compound & symmetry & method & result \\
\hline
Hg3ZnSe3Te & R3m, no. 160 & optPBE-vdW & c44 11.52 GPa; highest Γ-point phonon frequency of the simulation cell 181.2 1/cm; isotropic Poisson ratio (VRH) 0.357; longitudinal wave velocity of the polycrystalline aggregate 2.866 km s⁻¹; aggregate shear-wave velocity V_S 1.352 km s⁻¹; θ_D from the mean sound velocity 144.5 K \\
B5N2P2As & R3m, no. 160 & MACE-MPA-0 (machine-learned potential) & c44 109.1 GPa; isotropic Poisson ratio (VRH) 0.344; empirically estimated Vickers hardness 11.77 GPa; longitudinal wave velocity of the polycrystalline aggregate 9.365 km s⁻¹; aggregate shear-wave velocity V_S 4.561 km s⁻¹; θ_D from the mean sound velocity 715.2 K \\
In4AlP2Sb3 & R3m, no. 160 & DFT (PBEsol) & c44 21.56 GPa; isotropic Poisson ratio (VRH) 0.299; empirically estimated Vickers hardness 3.632 GPa; longitudinal wave velocity of the polycrystalline aggregate 4.048 km s⁻¹; aggregate shear-wave velocity V_S 2.169 km s⁻¹; θ_D from the mean sound velocity 232.9 K \\
TaTe2H & R3m & PET-OMAD-S+D3(BJ) (machine-learned potential) & c44 41.92 GPa; isotropic Poisson ratio (VRH) 0.193 \\
Y2ScInN4 & P4/mmm, no. 123 & DFT (PBEsol) & c44 123.8 GPa; isotropic Poisson ratio (VRH) 0.221; longitudinal wave velocity of the polycrystalline aggregate 7.391 km s⁻¹; aggregate shear-wave velocity V_S 4.423 km s⁻¹; θ_D from the mean sound velocity 616.5 K \\
LaZrB4 & P6/mmm, no. 191 & PET-OMAD-S (machine-learned potential) & c44 253.7 GPa; isotropic Poisson ratio (VRH) 0.069; longitudinal wave velocity of the polycrystalline aggregate 9.360 km s⁻¹; aggregate shear-wave velocity V_S 6.369 km s⁻¹; θ_D from the mean sound velocity 912.2 K \\
HgZn4S4Te & R3m, no. 160 & DFT (PBEsol) & c44 22.00 GPa; isotropic Poisson ratio (VRH) 0.327; longitudinal wave velocity of the polycrystalline aggregate 4.294 km s⁻¹; aggregate shear-wave velocity V_S 2.179 km s⁻¹; θ_D from the mean sound velocity 259.4 K \\
Rb3SeO4H & P-43m, no. 215 & DFT-LDA & c44 17.04 GPa; isotropic Poisson ratio (VRH) 0.303; longitudinal wave velocity of the polycrystalline aggregate 3.740 km s⁻¹; aggregate shear-wave velocity V_S 1.988 km s⁻¹; θ_D from the mean sound velocity 242.4 K \\